| formula | symmetry | functional | calculated smallest direct band-gap energy E_g,dir [eV] |
|---|---|---|---|
| Cu2Cd3P10 | R3m | hybrid DFT (HSE06) | 1.66 |